Crystal & Space group & Case & Method & Remark & Result & observed \\
\hline
FeTeCl$_7$ & P1 & - & r2SCAN+rVV10 & - & largest atomic moment 3.73 μB; magnetisation 0.00 T; lead of parallel spins over the best other order -4 meV per magnetic atom & - \\
MnGeO2(OH)2 & Fdd2 & - & r2SCAN+U & - & largest altermagnetic splitting 0.23 eV; mean altermagnetic splitting 0.051 eV; lead of the best altermagnetic order over the best other 3.6 meV per magnetic atom & - \\
Cu$_3$I$_2$Cl & Cc & - & HSE06+D3 & - & net magnetic moment 0.0 μB/atom & - \\
P$_2$TeO$_7$ & Cc & - & HSE06 & - & theoretical least direct gap 5.39 eV & - \\
Rb$_2$PdF$_6$ & Fm-3m & - & r2SCAN & - & net magnetic moment 0.0 μB/atom & - \\
cubic AuCo$_{3}$N & No. 221 & double counting: fixed, kelvin: 600 & PBEsol+DMFT at 600 K with a fixed double counting, paramagnetic & - & paramagnet's gap by DMFT 0.0 eV; mass enhancement by DMFT 3.0; electronic heat capacity coefficient γ by DMFT, per formula unit 95.7 mJ/(mol K²); paramagnet's largest lasting local moment along one axis by DMFT 1.0 μB; largest instantaneous local moment along one axis by DMFT 1.65 μB & - \\
Fe$_2$VO$_4$ & Imma & - & r2SCAN+U+rVV10 & - & volume 11 Å³/atom & - \\
NiRhF$_7$ & C222$_1$ & - & r2SCAN+U & - & volume 12 Å³/atom & - \\
U$_3$AsN$_4$ & R-3m & - & r2SCAN & - & energy given off in reacting with ice 1.18 eV per molecule & - \\
SrBiO$_2$Cl(010) slab & Cmcm & - & r2SCAN+rVV10 & - & ionization energy 6.1 eV & - \\
NaMnGe & P6$_3$/mmc & - & r2SCAN & - & net magnetic moment 1.3 μB/atom & - \\
La$_3$Pt$_2$Sn$_3$ & Cmcm & - & PBE & - & density 9.11 g/cm³; energy above competing phases 25 meV/atom; cohesive energy 5.14 eV/atom; states at Fermi level 0.40 per eV per atom & - \\
MnB$_2$O$_4$ & C222 & - & r2SCAN+U & - & largest atomic moment 4.40 μB; magnetisation 0.00 T; lead of parallel spins over the best other order -4 meV per magnetic atom & - \\
MgIn$_2$TiO$_6$ & Pmmn & - & r2SCAN+U & - & theoretical band gap 3.2 eV & - \\
Ca$_2$MgZn$_3$ & P4$_1$32 & - & r2SCAN & - & density 3.91 g/cm³; cohesive energy 1.95 eV/atom; states at Fermi level 0.544 per eV per atom & - \\
BaHgPb & P-3m1 & - & r2SCAN & - & density 8.61 g/cm³; cohesive energy 2.39 eV/atom; states at Fermi level 0.357 per eV per atom & - \\
Ti$_3$Fe$_2$Co$_2$Si & P-4m2 & - & r2SCAN & the magnetic order is undecided & largest atomic moment 1.04 μB; magnetisation 0.24 T; size of the spin polarisation at Fermi level 90 %; lead of parallel spins over the best other order 3 meV per magnetic atom & - \\
Na$_2$CdO$_2$ & Pbcn & - & HSE06 & - & theoretical band gap 2.4 eV & - \\
Pd6TlAl & P4/mmm & - & r2SCAN & - & net magnetic moment 0.0 μB/atom & - \\
NaSr$_2$IO$_6$ & P2$_1$/c & - & PBE & - & net magnetic moment 0.0 μB/atom & - \\
Ca$_2$Ni$_3$Ge$_2$ & R-3m & - & r2SCAN & - & net magnetic moment 0.0 μB/atom & - \\
LiCo$_2$FeS$_4$ & C2 & transition: Néel & r2SCAN fit to orders & - & Curie-Weiss temperature by the fit to orders -1761 K & - \\
BiIrS & P2$_1$3 & - & vdW-DF3-opt2 & - & density 12.15 g/cm³; energy above competing phases -20 meV/atom & density = 12.41 g/cm³ (pyrite type, 298 K, ordered, X-ray density) \\
Li6ZrWO8 & P2 & - & G0W0 from r2SCAN, before the exciton & - & theoretical band gap by G0W0, before the exciton 5.75 eV & - \\